Calculated properties

formula & space group & method & formation energy from the elements [eV per atom] & lab value \\
\hline
W3TiB4 & #38 & DFT-r2SCAN & -0.61 & - \\
WMnMg2O6 & #146 & r²SCAN+U & -2.56 & - \\
Pt2TmSi & #62 & DFT-r2SCAN & -1.27 & - \\
Zn2SiS4 & #82 & r²SCAN+rVV10 & -0.87 & - \\
Sr6Nb7O21 & R-3 & DFT-r2SCAN & -3.12 & - \\
In2Hg3Se5S & #146 & r²SCAN+rVV10 & -0.44 & - \\
FeCaO2 & #113 & r²SCAN+U+rVV10 & -2.36 & - \\
rock-salt tin arsenide & - & DFT-r2SCAN & -0.05 & - \\
Nb4N3 & #162 & DFT-r2SCAN & -1.06 & - \\
K2NiF4-type C2S & - & r²SCAN+U & -3.26 & Ca2SiO4 (monoclinic, P21/c): formation enthalpy -2255.2 kJ/mol, or -3.3391 eV/atom (298 K) \\
Cu3IrMg2 & #166 & DFT-r2SCAN & -0.21 & - \\
Ga2CuPd6 & #136 & DFT-r2SCAN & -0.47 & - \\
MgHf & P4/nmm & DFT-r2SCAN & -0.01 & - \\
Li2GeOS2 & #36 & DFT-r2SCAN & -1.36 & - \\
KBiTe2 & R-3m & DFT-PBEsol & -0.60 & - \\
(C6H13N2)(H2AsO4)·H2O & #2 & r²SCAN+rVV10 & -0.48 & - \\